compound & space group & theory & compression modulus [GPa] \\
\hline
Zn4STe3 & P3m1 & Stillinger-Weber (force field) & 75 \\
Hf3TaSn2 & P-3m1 & PET-OMAD-S (machine-learned potential) & 129 \\
BaSrAgSb & F-43m & DFT-PBEsol & 35 \\
Cs2N3Cl & P4/mbm & DFT-PBEsol & 18 \\